Calculated properties

| Formula | System | Method | Remark | Result |
|---|---|---|---|---|
| HCN(ads) → CN(ads) + H(ads) on TiN(100) with mixed N/Ti termination | - | optB88-vdW//rev-vdW-DF2 | not checked against measurements | reaction energy (each species adsorbed separately) -0.08 eV |
| splitting of chemisorbed or physisorbed Si(CH3)2 into SiCH3* + CH3* on aluminum-terminated θ-CuAl2(001) | - | RPBE//rev-vdW-DF2 | not checked against measurements | reaction energy (each species adsorbed separately) -0.07 eV |
| CH3CH(O)CH2NCH2* -> CH3CH(O)CH2NCH* + H* on δ-Ni2Si(100) with Ni termination, in the b < a < c setting | - | r²SCAN+rVV10//rev-vdW-DF2 | not checked against measurements | reaction energy (each species adsorbed separately) -0.01 eV |
| clean Mo(110) | reaction [C2H5O]* + Mo(NtBu)2(NMe2)2 → NMe2* + [C2H5O]Mo(NtBu)2(NMe2) (Mo(NtBu)2(NMe2)2 = bis(tert-butylimido)bis(dimethylamido)molybdenum) at a full inhibitor layer of ethanol (bound by EtOH → C2H5O* + ½ H2; 5.9 per nm²), 1.54 nm² supercell | r²SCAN+rVV10 | not checked against measurements; the separated products may be too high | reaction energy (from the separated reactants to the separated products) 1.18 eV |
| AlN(0001), with NH2 on three in four of the top Al atoms and NH3 on the rest | reaction N-H* + Ru(cymene)(chd) → N-Ru(chd)(cymene·H)* (Ru(cymene)(chd) = (1,3-cyclohexadiene)(p-cymene)ruthenium), 1.00 nm² cell | optB88-vdW//r²SCAN+rVV10 | not checked against measurements; the path runs on past a lower product; the polar slab has an unscreened field | reaction energy (from the separated reactants to the adsorbed products) 0.93 eV |
| surface reaction CH3C(CH3)N_ads → CH3C(CH2)N_ads + H_ads on single-crystal Ni(111) | - | optB88-vdW//rev-vdW-DF2 | not checked against measurements | reaction energy (each species adsorbed separately) 0.20 eV |
| the reaction Si3H8* → SiH3SiHSiH3* + H* on Si-terminated tetragonal WSi2(112) | - | r²SCAN+rVV10//rev-vdW-DF2 | not checked against measurements | reaction energy (each species adsorbed separately) -1.50 eV |
| Mo(NH3)(CO)2* → Mo(CO)2* + NH3* on the Mo/N-terminated β-Mo2N(001) surface | - | r²SCAN+rVV10//rev-vdW-DF2 | this method puts whole depositions too far uphill; the surface itself rearranges; the program warned about an electronic state | reaction energy (each species adsorbed separately) 0.16 eV |